Calculated properties

According to HSE06, As$_2$Se$_3$ (space group C2) (carriers: electrons) has a minimum direct CB1–CB2 splitting near the CBM (HSE06, up to 5 eV) of 0.84 eV and a limited electron density-of-states effective mass (HSE06) of 0.65 m0.
According to r2SCAN, Hf$_4$V$_3$C$_3$Cl$_7$F (space group P3m1) has a volume per atom of 18 A^3/atom.
As measured, WO3 (yellow, P21/c) has a formation enthalpy of -840 kJ/mol (298 K). At the r2SCANh level, WO$_3$ (space group P2$_1$/c) shows a ΔE$_f$ of -2.3 eV/atom.